{"formula": "orthorhombic SnSrBa₂Te₄", "sg": "#38", "xc": "LDA", "remark": "doubtful: it includes the strain energy of another functional's geometry", "ΔH_mix relative to Ba₃SnTe₄ (Pmm2) and Sr₃SnTe₄ (Pmm2) [meV/atom]": 12.55}
{"formula": "orthorhombic Sn₂Sr₅BaTe₈", "sg": "#38", "xc": "PBEsol0", "remark": "doubtful: it includes the strain energy of another functional's geometry", "ΔH_mix relative to Ba₃SnTe₄ (Pmm2) and Sr₃SnTe₄ (Pmm2) [meV/atom]": 1.404}